First-principles data

At the r²SCAN+rVV10 level, the (010) surface of InGaNAs (space group Cm) (9.2 Å film) (remark: doubtful: it includes the strain energy of another functional's geometry) shows an E_surf of 0.42 J/m^2.